Simulation summary

r²SCAN predicts that HoZrPt6 [Fm-3m, #225] has a formation energy of -1.1 eV per atom. r²SCAN+rVV10 gives scandium(III) telluride [P-3m1, #164] a mass per unit volume of 5.14 g/cm³ and an E_coh per atom of 4.56 eV per atom. Measurements on Sc2Te3 (phase not stated) find a density of 5.29 g/cm³ and a cohesive energy of 4.38 eV per atom (heats of formation). HSE06 predicts that Ga2GeTe [I-42d, #122] has a calculated energy gap of 1.1 eV. DD-r²SCANH with spin-orbit coupling gives perovskite strontium stannate [Pnma, #62] a DD-r2SCANH minimum direct gap minus fundamental gap of 0.04 eV. r²SCAN+rVV10 predicts that ZnHfN2 [Pna2_1, #33] has an energy of the next band above the CBM at the same k-point, relative to the CBM of 0.54 eV, a closest approach in energy of the top valence band to the next lower band around the VBM of 0.00 eV, a mh* along the lightest direction of 0.82 mₑ, a hole effective mass in the heaviest direction of 14.8 mₑ, a splitting between the spin-up and spin-down valence band maxima of 0.00 eV and a separation ΔE between the top valence band and the next lower band at the hole band edge of 0.07 eV. band alignment in G0W0 (on r²SCAN's bands) predicts that the (100) facet of PrSbO4 [P2_1/c, #14] (remark: about 1.2 eV more on a face of like energy; 4f levels left out) has a G0W0 ionization potential of 7.40 eV, an electron affinity χ at the G_0W_0 level of 2.80 eV, a G0W0 hole injection barrier from rutile TiO2 of -0.78 eV and a lower of the G0W0 electron and hole injection barriers from rutile TiO2 of -0.78 eV. r²SCAN predicts that YNi3Sn2 [P6/mmm] has a net magnetization of 0.0 Bohr magnetons per atom. the study of doping limits (r²SCAN+rVV10, against HSE06's band edges) gives Cs2Zn3S4 [Ibam, #72] an n-type Fermi-level pinning position below the conduction band edge of 0.97 eV and a p-type pinning level E_pin − E_VBM of 0.57 eV. r²SCAN predicts that a neutral vacancy on the nitrogen sublattice in Mg2NbN3 [Cmc2_1, #36] (μ_N at the N-rich limit) has a ΔEf of 4.1 eV. r²SCAN predicts that the (10-11) surface of La2Zn12Al5 [R-3m] (remark: on (10−11), C next to Zn, O to Al and La) has an Ea(CO2* dissociation, r2SCAN) of 0.66 eV. r²SCAN gives MnFe6Ge6 [P6/mmm, #191] a net magnetization of 1.3 Bohr magnetons per atom. r²SCAN+DMFT at 600 K with J = 1 eV and a fixed double counting, paramagnetic gives TiMn2 Laves phase (j: 1.0, double counting: fixed, kelvin: 600) a DMFT bandgap Eg in the PM phase of 0.0 eV, a max. long-lived local moment mz (DMFT, PM phase) of 1.58 μ_B and a max. local √⟨m_z²⟩ (DMFT) of 2.68 μ_B. r²SCAN+rVV10 predicts that the (11-2) surface of HgCrTeO6 [C2/c] (remark: about 0.5 eV less on a face of like energy) has an EA (semi-local DFT) of 6.25 eV and a semilocal ionization energy of 7.11 eV. r²SCAN gives Ba4GaTaO8 [Cmmm, #65] a bulk modulus B0 of 107 GPa. r²SCAN gives CeRuSn [C2/m, #12] a modulus of elasticity in shear of 43 GPa and a Young's modulus of 111 GPa. r²SCAN predicts that Ba2AgAl7 [P4mm, #99] has a bulk modulus B0 of 56 GPa. r²SCAN gives Ti5Sb [Cmmm, #65] a mass per unit volume of 5.61 g/cm³, an energy relative to the most stable decomposition products of 29 meV/atom, an E_coh per atom of 4.59 eV per atom and a Fermi-level density of states of 0.89 per eV per atom. r²SCAN+rVV10 gives Ag3ZnF6 [P2_1/c, #14] a mass per unit volume of 6.30 g/cm³, an energy relative to the most stable decomposition products of 21 meV/atom and an E_coh per atom of 3.30 eV per atom. r²SCAN predicts that Bi2GeO5 [C2/m, #12] has a net magnetization of 0.0 Bohr magnetons per atom. r²SCAN predicts that the (031) facet of ordered Zr0.75Ti0.25SnO3 [Pm, #6] has a surface formation energy of 0.9 J/m^2. r²SCAN predicts that Nb3Ge2 [P6_3/mcm, #193] has a modulus of elasticity in shear of 87 GPa and a Young's modulus of 227 GPa. r²SCAN gives BaPd5As3 [Cmcm, #63] a calculated energy gap of 0.0 eV. r²SCAN gives the (21-31) facet of Sc2RuZn3 [R-3m, #166] a surface formation energy of 1.6 J/m^2. r²SCAN predicts that YW15Rh48 [Fmm2] has a formation energy of -0.3 eV per atom. r²SCAN predicts that SmAuIn [P-62m, #189] has a mass per unit volume of 10.83 g/cm³, an energy relative to the most stable decomposition products of -64 meV/atom and a Fermi-level density of states of 0.41 per eV per atom. r²SCAN gives a neutral N vacancy in Ba2TaN3 [C2/c] a net magnetic moment of the vacancy supercell relative to the pristine supercell of 1 μ_B. r²SCAN predicts that calcium tetraboride [Pnma, #62] has a mass per unit volume of 2.81 g/cm³, an energy relative to the most stable decomposition products of 79 meV/atom, an E_coh per atom of 5.76 eV per atom and a Fermi-level density of states of 0.01 per eV per atom. r²SCAN predicts that the (103) facet of AcHf2N3 [Immm, #71] has a WF of 2.8 eV. r²SCAN gives the (010) facet of HoGa [Cmcm, #63] (remark: on (010), with the saddle 0.13 eV below the gas) a dissociative adsorption barrier of gas-phase NH3 (r2SCAN) of 0.00 eV. r²SCAN+rVV10 gives AgSn2Te3 [P-3m1] a modulus of elasticity in shear of 20 GPa and a Young's modulus of 54 GPa. r²SCAN+rVV10 gives ordered AlSb0.5As0.5 [I-42d, #122] a conduction-band effective mass of 0.35 mₑ. r²SCAN+rVV10 gives Cd3In2Se6 [P3m1, #156] a modulus of elasticity in shear of 12 GPa and a Young's modulus of 34 GPa.